Compound & Case & Theory & Remark & Optical permittivity perpendicular to c & Optical permittivity along c \\
\hline
wz-AlN with a cation-site Nd concentration of 16.7% & 0 GPa, Al$_{40}$Nd$_{8}$N$_{48}$ quasirandom supercell, single configuration & DFT (r2SCAN) & the same calculation in r2SCAN+rVV10 missed its lab check & 5.00 & 5.10 \\
wz-AlN with a cation-site Lu concentration of 33.3% & (0001) film, ε$_{xx}$ = ε$_{yy}$ = +1%, single SQS cell (Al$_{32}$Lu$_{16}$N$_{48}$) & DFT (LDA) & the same calculation in r2SCAN+rVV10 missed its lab check & 5.44 & 5.67 \\